Calculated properties

## Au5In3 [Cmcm, #63], neutral H interstitial, gold-rich, 32 atoms/cell
r2SCAN-L results
remark: doubtful: it includes the strain energy of another functional's geometry
energy of formation: 0.6 eV

## Cu4GaTe5 [Cm, #8], neutral Te vacancy (site 3 of 5), vs. pure elements, 30 atoms/cell
LDA results
remark: doubtful: it includes the strain energy of another functional's geometry
energy of formation: 1.7 eV

## MgWRh6 [P4/mmm, #123], neutral Rh vacancy (site 1 of 2), vs. pure elements, 32 atoms/cell
MACE-MPA-0 (machine-learned potential) results
energy of formation: 2.2 eV

## Pt7Al [Fm-3m, #225], neutral Al vacancy, aluminum-rich, 32 atoms/cell
HSE results
remark: doubtful: it includes the strain energy of another functional's geometry
energy of formation: 3.4 eV

## Pd5Ag [P4/mmm], neutral Pd vacancy (site 2 of 3), 54-atom cell, Pd-rich
GGA-PBEsol results
energy of formation: 1.4 eV

## TaRu2RhAl2 [P4mm, #99], neutral Ta vacancy (8-fold site), vs. pure elements, 48 atoms/cell
GGA-PBEsol results
remark: doubtful
energy of formation: 3.9 eV

## PtPd8As2 [P-1, #2], neutral Pd vacancy (next to 3 As, 8 Pd and 2 Pt), vs. pure elements, 33 atoms/cell
r²SCAN results
energy of formation: 0.9 eV

## Ti2CoNi2Si4 [P3m1, #156], neutral Ni antisite on the Co site, vs. pure elements, 36 atoms/cell
r2SCAN+rVV10 results
energy of formation: -0.3 eV

## Ca3Y [P4/nmm, #129], neutral Ca vacancy (site 1 of 3), calcium-rich, 32 atoms/cell
LDA results
energy of formation: 1.2 eV

## YSc3In2N6 [P-3m1, #164], neutral N vacancy (next to 3 In and 3 Y), vs. pure elements, 36 atoms/cell
r²SCAN results
energy of formation: 3.0 eV

## TaPd9Sb2 [P4/mmm, #123], neutral Sb vacancy, vs. pure elements, 24 atoms/cell
HSE results
remark: doubtful: it includes the strain energy of another functional's geometry
energy of formation: 2.0 eV

## In7P2As2Sb3 [I-4m2, #119], neutral As vacancy, vs. pure elements, 28 atoms/cell
HSE results
remark: doubtful: it includes the strain energy of another functional's geometry
energy of formation: 2.4 eV